Formula, System, Functional, Remark, Binding energy Eb of the chlorine 2p3/2 level with respect to the vacuum level of the surface without adsorbates (calibrated to one measured line) [eV]
amorphous HfO2 with 6.7 OH per nm², "Cl atom (bonded to Al; accepting an H bond from O) of intact adsorbed AlMeCl2, coverage 0.84 per nm²", r2SCAN ΔSCF on r2SCAN+rVV10 geometries, "its lab check passed, but had no case like this; one small patch, and a learned potential made the glass; partly dissociated, with a bond stretched by over 18%", 203.00